Simulation summary

PBEsol gives vanadium dioxide(R) (+2% biaxial strain in the (001) plane) a DOS near EF (about ±0.2 eV) of 0.554 states/eV per atom, a spin polarization near the Fermi level of 72.15 %, a maximum atom-resolved spin moment of 0.974 Bohr magnetons and an average in-plane normal stress (+ tensile, − compressive) of 8.298 GPa.
PBE predicts that triclinic NaLiCu₂O₄ [P1̄, No. 2] has an atomic volume of 11 Å3/atom.